Calculated properties

Calculations on Zr2CP [P4/mmm, #123] with PET-OMAD-S (machine-learned potential) yield an energy of mixing from ZrC and ZrP in the Fm-3m structure of 213.8 meV/atom.